{"compound": "Ba2CaWO6", "space_group": "Fm-3m", "method": "r²SCAN", "mass density [g/cm3]": 6.65, "formation energy with respect to competing phases [meV per atom]": -67, "energy of cohesion [eV atom⁻¹]": 6.19}
{"compound": "LuCu₃O₆", "space_group": "No. 12", "method": "DD-r²SCANH with spin-orbit coupling", "Eg^dir − Eg (DD-r2SCANH) [eV]": 0.32}
{"compound": "CuFeGe₂O₆", "space_group": "No. 15", "method": "r²SCAN+U", "volume per atom [Å³ per atom]": 11.4}
{"compound": "CaBe₅N₄", "space_group": "No. 82", "method": "r²SCAN", "net spin moment [μB per atom]": 0.00}
{"compound": "LuWO4Cl", "space_group": "P-1", "method": "DD-r²SCANH with spin-orbit coupling", "calculated band gap [eV]": 6.09}
{"compound": "Al₈CO₄N₄", "space_group": "No. 1", "system": "temperature: 1600", "method": "PET-MAD, by classical dynamics", "average coefficient of linear thermal expansion between 300 K and 1600 K from MD simulations using a universal machine-learning potential [×10⁻⁶ K⁻¹]": 6.4}
{"compound": "BeSnP₂", "space_group": "No. 115", "method": "an optimally tuned hybrid with spin-orbit coupling", "calculated band gap [eV]": 1.17}
{"compound": "TiPt₅Ga", "space_group": "No. 123", "method": "r²SCAN", "calculated band gap [eV]": 0.00}
{"compound": "VAl", "space_group": "No. 123", "system": "no spin", "method": "r²SCAN", "mass density [g/cm3]": 4.60, "energy of cohesion [eV atom⁻¹]": 4.40, "DOS(EF) [per eV per atom]": 0.618}
{"compound": "Pd₃Pt₃BeTe₂", "space_group": "No. 189", "method": "r²SCAN", "elastic shear modulus [GPa]": 17, "modulus of elasticity [GPa]": 48}
{"compound": "LaAsO3", "space_group": "P21/m", "method": "HSE06", "calculated lowest direct bandgap [eV]": 3.96}
{"compound": "VMoReN3", "space_group": "R-3m", "method": "r²SCAN", "mass density [g/cm3]": 10.68, "energy of cohesion [eV atom⁻¹]": 6.02, "DOS(EF) [per eV per atom]": 0.30}